Simulation summary

Crystal	Space group	Case	Functional	Remark	Result
H-covered Si0.5Ge0.5(100) surface (2×1, 1 H on each dimer atom)	-	etch step (*Si)Ge(OH)3 + H2O(g) + H2O(g) → *SiH + Ge(OH)4(g) + H2O(g) (H2O breaking the last Ge-Si back bond, with a second H2O as the proton's relay; once the site has reacted with 2 H2O), four-coordinate Ge site, Ge-O = 1.78/1.79/1.80 Å and Ge-Si = 2.40 Å in the initial state, 2.40 Å bond dissociates, 1.22 nm² periodic cell	transition-state theory on rev-vdW-DF2//r2SCAN+rVV10	r2SCAN+rVV10 missed its lab check on barriers; one random arrangement of the alloy; the relay never takes the proton	log10 of the rate constant of crossing the barrier in s⁻¹ (from the adsorbed state, 25 °C) -20.9; log10 of the rate constant of crossing the barrier in s⁻¹ (from the adsorbed state, 250 °C) -6.7; log10 of the rate constant of crossing the barrier in s⁻¹ (from the adsorbed state, 600 °C) 0.8
Ga-site vacancy close to the interface of SiO2 on the polar Al0.25Ga0.75N faces	-	3.9 Å deep in Al0.25Ga0.75N from interface 2, the N-polar (000-1) face of Al0.25Ga0.75N in contact with SiO2, 4-fold N coordinated	DFT-HSE06	one site in one model; the defect moves or rebonds away from this site; not converged with the cell's size; this method missed its lab check; includes rebonding	vertical level above valence band of Al0.25Ga0.75N (charge +3 to +2) 2.23 eV; relaxation energy after the vertical transition (charge +3 to +2) 1.10 eV; vertical level above valence band of Al0.25Ga0.75N (charge +2 to +3) -0.01 eV; relaxation energy after the vertical transition (charge +2 to +3) 1.15 eV; mass-weighted displacement ΔQ between the charge states (+3/+2) 4.3 amu^½ Å
amorphous In-Zn oxide (In:Zn = 2:1)	-	O atom (bonded to 4 In; 2.85 Å from the defect) at an O vacancy (charge 0; the missing O was bonded to 3 In and 1 Zn; nearest metals Zn at 1.8 Å, In at 1.8 Å, In at 2.5 Å, In at 2.7 Å and Zn at 3.8 Å)	HSE06 on r2SCAN geometries	such values missed their lab check; a learned potential made the glass	quadrupole coupling C_Q of ¹⁷O 2.55 MHz
Ru2Al3	No. 139	Bi diffusion by exchange with a vacancy, starting from an Bi_Ru–V_Ru pair, whose minimum-energy arrangement puts Bi on the Al sublattice	DFT-r2SCAN	-	Bader charge of Bi (in the lowest state) -0.60 e; magnetic moment of Bi (in the lowest state) 0 μB; relaxation volume (in the lowest state) 13.2 Å³; shortest Bi-Ru distance (in the lowest state) 2.59 Å; shortest Bi-Al distance (in the lowest state) 2.72 Å
bare CoSi2(111), ending in a Si-Co-Si trilayer	-	Al atom (in AlCl2; bonded to 2 Cl, and to Co of the surface) of reacted AlMeCl2 (split into AlCl2 (on Co) and CH3 (on Si)), coverage 0.91 per nm²	PBEsol ΔSCF on r2SCAN+rVV10 geometries	not checked against measurements; other products may be lower	core-level Al 2p3/2 binding-energy shift (relative to Al bonded to C and 2 Cl in gaseous AlMeCl2, after adding the adsorbate-free surface's work function) -2.68 eV
bimolecular metathesis of gaseous SiH(CH3)2(N(CH3)2) and AlH3 to gaseous SiH2(CH3)(N(CH3)2) and AlH2(CH3)	-	-	transition-state theory with Eckart tunneling on ωB97M-V//ωB97X-D3(BJ)	not checked against measurements	log10 of the reaction probability per collision (100 °C, high-pressure limit) -13.6; log10 of the reaction probability per collision (200 °C, high-pressure limit) -11.9; log10 of the reaction probability per collision (300 °C, high-pressure limit) -10.8; log10 of the reaction probability per collision (400 °C, high-pressure limit) -10.0
BN	No. 216	Si_i migration, path: the lowest for long-range travel, charge 0	DFT-PBEsol	not checked against measurements	lowest principal value of the saddle's elastic dipole less the ground state's orientation average (positive if it expands the crystal) -32.9 eV; middle principal value of the saddle's elastic dipole less the ground state's orientation average (positive if it expands the crystal) -3.2 eV; highest principal value of the saddle's elastic dipole less the ground state's orientation average (positive if it expands the crystal) 54.4 eV
amorphous In-Ga-Zn oxide (In:Ga:Zn = 4:1:1)	-	O atom (bonded to 1 In and 2 Ga at 1.83 to 2.12 Å), defect-free, quenched sample 5	DFT-r2SCAN	such values missed their lab check; a learned potential made the glass	quadrupole coupling C_Q of ¹⁷O 3.88 MHz; field-gradient asymmetry η 0.84
ZrCp(NMe2)3 adsorbed on hydroxylated monoclinic HfO2(001), with 7.6 bridging OH per nm²	-	coverage 0.95 per nm², reacted: ZrC11H24N3 (with H from the surface, on Hf and O), 3 Zr-C bonds opened	r2SCAN+rVV10	not checked against measurements; other products may be lower	reactive adsorption energy from the gas (negative if exothermic) -2.04 eV
β-Ga2O3	C2/m	Pd on Ga's site, on the Ga site with 6 O neighbours at a mean 2.00 Å, net spin 1 μB at charge 0 and 2 μB at charge -1	DFT-HSE06	the host also self-traps holes; such values missed their lab check	emission width at 0 K (hole capture at charge -1) 0.55 eV
an extra He atom in amorphous Ti42Si8N50	-	in one cell, at the most stable site, with nearby atoms Ti 2.34, N 2.48, N 2.56, N 2.57, Ti 2.57, N 2.69 Å away	DFT-r2SCAN	a learned potential made the glass	Bader charge of He -0.05 e; rough partial volume of He 2.1 Å³; largest displacement of a host atom (one of N) 0.15 Å
gaseous W(CO)2(NO)	-	name: dicarbonyl(nitrosyl)tungsten	G0W0@ωB97X-D3(BJ)//ωB97X-D3(BJ)	not checked against measurements	binding energy of occupied level 7 (counted from the highest, with levels of like energy grouped) 15.2 eV; binding energy of occupied level 8 (counted from the highest, with levels of like energy grouped) 15.6 eV; binding energy of occupied level 9 (counted from the highest, with levels of like energy grouped) 16.3 eV; binding energy of occupied level 10 (counted from the highest, with levels of like energy grouped) 18.2 eV; binding energy of occupied level 11 (counted from the highest, with levels of like energy grouped) 18.6 eV; binding energy of occupied level 12 (counted from the highest, with levels of like energy grouped) 21.1 eV